1. CoCp(CO)2 adsorbed on Si-terminated CoSi2(111) precovered with 3.4 (Cp) per nm², 1.49 nm² cell: rev-vdW-DF2 (remark: the search may have missed a lower arrangement of the layer) longest cobalt-carbon bond length in the adsorbate 2.11 Å, maximum C-C bond length within the adsorbate 1.45 Å, carbon–oxygen bond length in the adsorbate 1.16 Å